Simulation summary

InGaS2, sheet, on the lattice of InGaSe2 / DFT-PBEsol / mean distance to the nearest neighbour: 2.473 Å / height between the outermost atoms: 4.749 Å / mean distance from the S site to its 3 nearest neighbours: 2.473 Å
wurtzite AlP (P63mc), +1.12% shear strain between [11-20] and [0001] / DFT-PBEsol / mean distance to the nearest neighbour: 2.364 Å / shortest distance from P to its first shell of neighbours: 2.364 Å / longest distance from P to its first shell of neighbours: 2.376 Å